DFT results

DFT (r2SCAN) gives Al4Ba6La2O15 in P2/c, No. 13 a formation energy of -3.27 eV atom⁻¹.
DFT (r2SCAN) predicts that AsPdTe in P213, No. 198 has a reflectance dip wavelength of 540 nm and a reflectance at the dip minimum of 49 %.
r2SCAN+SOC predicts that C11H8AgN3O3S in P-1, No. 2 has a valence-band spin splitting Δv of 0.00 meV, a valence-band spin-splitting coefficient α of 0.00 eV Å, a conduction-band spin splitting Δc of 0.00 meV and a SOC-induced spin-splitting parameter α (conduction band) of 0.00 eV Å.
DFT (r2SCAN) gives ClH2O2Pr in P21/m, No. 11 a m*_DOS (electrons) of 0.96 m_e, an effective density of states at the conduction band edge at 300 K of 2.3e+19 cm⁻³, a CB1–CB2 separation of 0.61 eV, a hole effective mass of 1.7 m_e, a mh* (DOS) of 1.8 m_e and an effective density of states in the valence band at 300 K of 6e+19 cm⁻³.
DFT (r2SCAN) predicts that AgScSnSeS2 in Cmcm has an effective mass of holes in the b direction of 0.51 m_e, a m*h,a of 1.3 m_e and a hole mass parallel to the c-axis of 2.4 m_e.
DFT (r2SCAN) predicts that MnPt5Sb in P4/mmm has an unscreened free-electron (Drude) plasma energy of 4.96 eV, an energy of the lowest plasmon mode of 21.86 eV, a localised surface plasmon Q factor (−ε1/ε2) for 633 nm light of 0.16, a solar absorptivity of the opaque material of 36 %, a visible light transmission (VLT) through a 10 nm film of 14 % and a bandwidth of hyperbolic dispersion of 0.00 eV.
DFT (r2SCAN) predicts that CSe2TeY4 in P2/m, No. 10 has an EFG tensor eigenvalue Vzz for C of -0.62 ×10²¹ V/m², an EFG asymmetry (C) of 0.07, an EFG tensor eigenvalue Vzz for Te of 7.10 ×10²¹ V/m² and an EFG asymmetry (Te) of 0.68.
DFT (r2SCAN) gives RbH5P2O8 (rubidium pentahydrogen diphosphate) in C2/c, No. 15 a formation energy of -1.80 eV atom⁻¹.